Computed values

compound	system	method	remark	result
clean Ru(0001) surface	reaction Ru(tmm)(CO)3 → Ru(tmm)(CO)2* + CO* (Ru(tmm)(CO)3 = tricarbonyl(trimethylenemethane)ruthenium) at a full inhibitor layer of pivalic acid (bound by tBuCOOH → C5H9O2* + ½ H2; 3.8 per nm²), less one molecule per cell,, surface cell area 1.57 nm²	rev-vdW-DF2//r2SCAN+rVV10	not checked against measurements; the inhibitors move aside, over an unknown barrier; the top may be a constrained point on the way into the layer	transition-state energy (relative to the separated reactants) 0.29 eV; shift of the transition-state energy by the inhibitor (inhibited less uninhibited surface, each at its best site) 3.63 eV
a-Al₂O₃ with a surface OH coverage of 7.2 per nm²	reaction O-H* + Mo(PhEt)2 → O-Mo(PhEt)(PhEt·H)* (Mo(PhEt)2 = bis(ethylbenzene)molybdenum) at a full inhibitor layer of (dimethylamino)trimethylsilane (bound by SiMe3(NMe2) + H* → SiC3H9* + C2H7N; 2.7 per nm²), surface cell area 1.11 nm²	r2SCAN+rVV10	not checked against measurements; a spectator ligand has slipped on or left its metal; one patch of a glass that a learned potential made; the slab has a lower form	transition-state energy (relative to the separated reactants) 3.49 eV; shift of the transition-state energy by the inhibitor (inhibited less uninhibited surface, each at its best site) 3.22 eV; reaction energy (from the separated reactants to the adsorbed products) 2.36 eV
clean Cu(111) surface	reaction [C4H10O3P]* + Ru(tmm)(CO)3 → [C4H10O3P]Ru(tmm)(CO)2* + CO (Ru(tmm)(CO)3 = tricarbonyl(trimethylenemethane)ruthenium) at a full inhibitor layer of butylphosphonic acid (bound by BuPO3H2 → PC4H10O3* + ½ H2; 5.4 per nm²), less one molecule per cell,, surface cell area 1.48 nm²	rev-vdW-DF2//r2SCAN+rVV10	not checked against measurements; from a constrained structure, not a true saddle; the products lie above the transition state; the reference layer relaxed to a lower form; the top may be a constrained point on the way into the layer	transition-state energy (relative to the separated reactants) 2.78 eV
amorphous SiO2 of ordinary density, built by bond switching	reaction Si-O + NH3 → Si-NH2 + H-O of one molecule with one Si-O bond, at one 1.63 Å bond picked for a low transition state, with the attacked Si bonded to 4 O, and the leaving O to 2 Si at an angle of 131° to the bond	r2SCAN on r2SCAN+rVV10 geometries	barely checked against measurements; the glass is a bond-switching model; probably about 0.2 eV too low, to judge by coupled cluster on molecules	transition-state energy (relative to the free gas and the empty glass) 0.72 eV; activation barrier (from the molecule's lowest state beside the bond) 1.05 eV
a-HfO₂ with a surface OH coverage of 6.7 per nm²	reaction O-H* + HfI4 → O-HfI3* + HI at a full inhibitor layer of butanethiol (bound by BuSH + OH* → C4H9S* + H2O; 3.3 per nm²), less one molecule per cell,, surface cell area 1.19 nm²	ωB97M-V//r2SCAN+rVV10	not checked against measurements; an unconfirmed saddle; one patch of a glass that a learned potential made	transition-state energy (relative to the separated reactants) -1.04 eV; activation barrier (from the adsorbed state) 0.84 eV; shift of the transition-state energy by the inhibitor (inhibited less uninhibited surface, each at its best site) 1.21 eV
amorphous SiOₓ with x = 1.5 (modelled as Si44O66)	reaction Si-O + H2O → Si-OH + H-O of one molecule with one Si-O bond, lowest found in a search over such bonds	PBE0-D3(BJ) on r2SCAN+rVV10 geometries	barely checked against measurements; the glass is a bond-switching model; probably about 0.2 eV too low, to judge by coupled cluster on molecules	transition-state energy (relative to the free gas and the empty glass) 0.53 eV
AlN(0001) with 3/4 ML NH₂ and 1/4 ML NH₃ on the top-layer Al atoms	reaction N-H* + MoO2Br2 → N-MoOBr2(OH)*, surface cell area 1.00 nm²	HSE06-D3(BJ)//r2SCAN+rVV10	r2SCAN+rVV10 missed its lab check on barriers; a lower path may exist; a proton moves first, over the path's highest saddle; other bonds change too; the polar slab has an unscreened field	transition-state energy (relative to the separated reactants, after a proton's move) -0.95 eV
amorphous Si3N4 with 4.3 NH2 and 4.3 NH per nm²	reaction N-[C2H6ClSi]* + Ru(EtCp)2 → N-Ru(EtCp)* + [C2H6ClSi]EtCp (Ru(EtCp)2 = bis(ethylcyclopentadienyl)ruthenium) at a full inhibitor layer of dichlorodimethylsilane (bound by SiMe2Cl2 + H* → SiC2H6Cl* + HCl; 2.6 per nm²), less one molecule per cell,, 1.16 nm² cell	ωB97M-V//r2SCAN+rVV10	not checked against measurements; from a constrained structure, not a true saddle; its edge-sharing tetrahedra may be unusually reactive; one patch of a glass that a learned potential made; the slab has a lower form	transition-state energy (relative to the separated reactants) 5.19 eV; activation barrier (from the adsorbed state) 6.27 eV